Computed values

K2GaTiCl6 (P-1) / r2SCAN+U+rVV10 shifted to the HSE06 gap / E_onset (direct absorption, α = 1/μm): 3.14 eV / computed E_onset − Eg: 0.40 eV / E_onset (direct absorption, α = 10/μm): 3.27 eV / optical absorption coefficient for vertical transitions at a wavelength of 589 nm: 0.00 per μm / limiting efficiency of a 0.5-micrometre-thick solar cell based on the direct absorption spectrum: 3.7 %
Zn3Mn2Ta4O16 (P1) / r2SCAN+U / elastic stiffness constant C44: 21.6 GPa / elastic stiffness constant C55: 40.1 GPa / elastic stiffness constant C66: 66.8 GPa / elastic stiffness constant C14: 12.0 GPa / elastic stiffness constant C15: 0.6 GPa / elastic stiffness constant C16: -17.7 GPa
Br2F10Ge (P2_1/c) / r2SCAN+rVV10 shifted to the HSE06 gap / index of refraction for b-polarized light (589 nm): 1.55 / index of refraction at 589 nm for light polarized 6° from the c-axis: 1.59 / refractive index (589 nm, nearly ⊥ bc plane): 1.78
Mg3Pd6Sc (P2_1/m) / DFT-r2SCAN / shortest Mg–Pd bond length: 2.65 Å / shortest Sc–Pd bond length: 2.69 Å
CaLaAsTe (R3m) / r2SCAN+rVV10 / modulus of rigidity: 33.0 GPa / elastic modulus: 81.9 GPa / Poisson's ratio σ: 0.24 / ρ_calc: 5.14 g/cm^3 / inverse volume compressibility: 52.6 GPa / universal anisotropy index A^U: 0.54
Nd2Si2O7 (P21/c) / DFT-r2SCAN / average electron effective mass: 2.30 mₑ
EuSc2Te4 (P2/m) / r2SCAN+rVV10 / saturation magnetisation μ_0M_s: 0.36 T / P(EF): 86 %
Hf3PdS6 (R-3) / DFT-r2SCAN / reflectivity at 450 nm: 30 % / reflectivity at 550 nm: 25 % / reflectivity at 633 nm: 31 % / reflectivity at 650 nm: 32 %